{"formula": "amorphous SiO2 with 4.1×10¹⁴ OH/cm²", "case": "reaction O-H* + HfCl4 → O-HfCl3* + HCl, 1.45 nm² supercell, gas pressure 10 Pa", "xc": "transition-state theory on rev-vdW-DF2//r2SCAN+rVV10", "remark": "this method missed its lab check on sticking probabilities; one patch of a glass that a learned potential made; the slab has a lower form", "Arrhenius activation energy of the surface reaction starting from the adsorbed state at 250 °C [eV]": 0.44, "log10 of the rate constant from the adsorbed state in s⁻¹ at 250 °C": 8.3, "log10 of the backward rate constant (s⁻¹) at 250 °C": 9.6, "log10 of the reaction probability at 250 °C": -0.4}
{"formula": "bare TiN(100)", "case": "reaction WF6 → WF5* + F* at a full inhibitor layer of acetic acid (bound by AcOH → C2H3O2* + ½ H2; 5.6 per nm²), 1.78 nm² cell, gas at 10 Pa", "xc": "transition-state theory on r2SCAN+rVV10", "remark": "not checked against measurements; from a constrained structure, not a true saddle; its electronic state is in doubt; other bonds change too; the adsorbed precursor is ionized, so this holds only at about one per cell; the inhibitors move aside, over an unknown barrier; with estimated vibrations", "Arrhenius activation energy of the surface reaction starting from the adsorbed state at 400 °C [eV]": 0.70, "log10 A (s⁻¹), reaction from the adsorbed state, 400 °C": 10.9, "log10 of the rate constant from the adsorbed state in s⁻¹ at 400 °C": 5.6, "base-10 logarithm of the per-site forward rate in s⁻¹ at 400 °C, assuming no reverse reaction": 1.0}
{"formula": "amorphous HfO2 with 6.7×10¹⁴ OH/cm²", "case": "reaction Ru(tmm)(CO)3 → Ru(tmm)(CO)2* + CO (Ru(tmm)(CO)3 = tricarbonyl(trimethylenemethane)ruthenium) at a full inhibitor layer of aniline (bound by aniline + OH* → C6H6N* + H2O; 4.2 per nm²), 1.19 nm² supercell, gas pressure 10 Pa", "xc": "transition-state theory on HSE06-D3(BJ)//r2SCAN+rVV10", "remark": "not checked against measurements; a surface atom is drawn up, over an unknown barrier; from a constrained structure, not a true saddle; one patch of a glass that a learned potential made; with estimated vibrations", "Arrhenius activation energy of the surface reaction starting from the adsorbed state at 250 °C [eV]": 3.72, "log10 of the rate constant from the adsorbed state in s⁻¹ at 250 °C": -22.6, "log10 of the reaction probability at 250 °C": -36.1}
{"formula": "clean ruthenium (0001) surface", "case": "reaction Hf(NMe2)4 → C8H23HfN4* + H* (by C-H scission; Hf(NMe2)4 = tetrakis(dimethylamido)hafnium) at a full inhibitor layer of N,N-dimethylaniline (bound by PhNMe2 → C8H10N* + ½ H2; 1.9 per nm²), 1.57 nm² supercell, gas pressure 10 Pa", "xc": "transition-state theory on optB88-vdW//r2SCAN+rVV10", "remark": "not checked against measurements; the inhibitors move aside, over an unknown barrier; with estimated vibrations", "Arrhenius activation energy of the surface reaction starting from the adsorbed state at 250 °C [eV]": 1.44, "log10 of the rate constant from the adsorbed state in s⁻¹ at 250 °C": -5.3, "log10 of the backward rate constant (s⁻¹) at 250 °C": 8.2, "log10 of the reaction probability at 250 °C": -15.3}
{"formula": "amorphous Al2O3 with 7.2×10¹⁴ OH/cm²", "case": "reaction O-H* + Hf(NMe2)4 → O-Hf(NMe2)3* + HNMe2 (Hf(NMe2)4 = tetrakis(dimethylamido)hafnium) at a full inhibitor layer of (dimethylamino)trimethylsilane (bound by SiMe3(NMe2) + H* → SiC3H9* + C2H7N; 2.7 per nm²), less one molecule per cell,, 1.11 nm² supercell, gas pressure 10 Pa", "xc": "transition-state theory on r2SCAN+rVV10", "remark": "not checked against measurements; one patch of a glass that a learned potential made; the slab has a lower form; with estimated vibrations", "Arrhenius activation energy of the surface reaction starting from the adsorbed state at 250 °C [eV]": 0.24, "log10 A (s⁻¹), reaction from the adsorbed state, 250 °C": 8.6, "log10 of the rate constant from the adsorbed state in s⁻¹ at 250 °C": 6.3, "log10 of the backward rate constant (s⁻¹) at 250 °C": 6.3, "log10 of the reaction probability at 250 °C": -3.8}
{"formula": "clean molybdenum (110) surface", "case": "reaction [C4H9S]* + Mo(cht)(CO)3 → [C4H9S]Mo(cht)(CO)2* + CO (Mo(cht)(CO)3 = tricarbonyl(cycloheptatriene)molybdenum) at a full inhibitor layer of butanethiol (bound by BuSH → C4H9S* + ½ H2; 5.9 per nm²), 1.54 nm² supercell, gas pressure 10 Pa", "xc": "transition-state theory on optB88-vdW//r2SCAN+rVV10", "remark": "not checked against measurements; a higher saddle may lie on the way; a spectator ligand has slipped on or left its metal; from a constrained structure, not a true saddle; the products lie above the transition state; with estimated vibrations", "Arrhenius activation energy of the surface reaction starting from the adsorbed state at 250 °C [eV]": 2.76, "log10 of the rate constant from the adsorbed state in s⁻¹ at 250 °C": -16.9, "log10 of the reaction probability at 250 °C": -30.8}
{"formula": "clean tungsten (110) surface", "case": "reaction MoCl5 → MoCl4* + Cl* at a full inhibitor layer of trimethoxy(propyl)silane (bound by Si(nPr)(OMe)3 → SiC5H13O2* + CH2O* + ½ H2; 2.0 per nm²), less one molecule per cell,, 1.48 nm² supercell, gas pressure 10 Pa", "xc": "transition-state theory on rev-vdW-DF2//r2SCAN+rVV10", "remark": "not checked against measurements; from a constrained structure, not a true saddle; its electronic state is in doubt; other bonds change too; the reference layer relaxed to a lower form; with estimated vibrations", "Arrhenius activation energy of the surface reaction starting from the adsorbed state at 400 °C [eV]": 0.57, "log10 of the rate constant from the adsorbed state in s⁻¹ at 400 °C": 9.0, "base-10 logarithm of the per-site forward rate in s⁻¹ at 400 °C, assuming no reverse reaction": 4.1}
{"formula": "amorphous Si3N4 surface with 4.3 NH2 nm⁻² and 4.3 NH nm⁻²", "case": "reaction pyrrole → NC4H4* + H* (by N-H scission, opening one of the surface's Si-N bonds), 1.16 nm² supercell, gas pressure 10 Pa", "xc": "transition-state theory on optB88-vdW//r2SCAN+rVV10", "remark": "r2SCAN+rVV10 missed its lab check on sticking probabilities; a lower path may exist; its edge-sharing tetrahedra may be unusually reactive; one patch of a glass that a learned potential made; the slab has a lower form", "Arrhenius activation energy of the surface reaction starting from the adsorbed state at 250 °C [eV]": 1.40, "log10 of the rate constant from the adsorbed state in s⁻¹ at 250 °C": -0.8, "log10 of the backward rate constant (s⁻¹) at 250 °C": 1.0, "base-10 logarithm of the per-site forward rate in s⁻¹ at 250 °C, assuming no reverse reaction": -5.7}